First-principles data

formula, symmetry, theory, result, lab value
K8(BO3)2(O2), C2/m, r2SCAN+rVV10, density ρ 2.42 g/cm3; energy above the convex hull of competing phases 48 meV atom⁻¹; cohesive energy (E_coh) 4.27 eV atom⁻¹, -
Ir₂ZrMg, P4/mmm, r²SCAN, density ρ 12.78 g/cm3; energy above the convex hull of competing phases 38 meV atom⁻¹; cohesive energy (E_coh) 6.21 eV atom⁻¹; density of states at the Fermi level 0.17 per eV per atom, -
Ni₂YbP₂, I4/mmm, r²SCAN, density ρ 8.54 g/cm3; energy above the convex hull of competing phases -47 meV atom⁻¹; cohesive energy (E_coh) 4.66 eV atom⁻¹; density of states at the Fermi level 0.54 per eV per atom, -
Ti₇C, P3m1, r²SCAN, density ρ 4.53 g/cm3; energy above the convex hull of competing phases 44 meV atom⁻¹; cohesive energy (E_coh) 5.29 eV atom⁻¹; density of states at the Fermi level 0.80 per eV per atom, -
AgRhC₂O₆, R-3, r2SCAN+D4, density ρ 5.09 g/cm3; energy above the convex hull of competing phases -6 meV atom⁻¹, -
InPt₂S₃, R-3m, r²SCAN, density ρ 7.63 g/cm3; cohesive energy (E_coh) 4.27 eV atom⁻¹, -
SnZrSe₃, P2₁/m, rev-vdW-DF2, density ρ 5.40 g/cm3; energy above the convex hull of competing phases 33 meV atom⁻¹, -
TlF, Fm-3m, r2SCAN+rVV10, density ρ 8.86 g/cm3; energy above the convex hull of competing phases 64 meV atom⁻¹; cohesive energy (E_coh) 3.44 eV atom⁻¹, "TlF (Pbcm): density = 8.36 g/cm³ (293 K), cohesive energy = 582 kJ/mol, or 3.02 eV per atom (heats of formation)"